Computed values

ordered ScAl0.5Ga0.5 [Amm2, no. 38]; hybrid DFT (HSE06) (remark: doubtful: the cell and its end members may not have kept one structure); energy of mixing from ScGa and ScAl in the Cmcm structure 13.59 meV/atom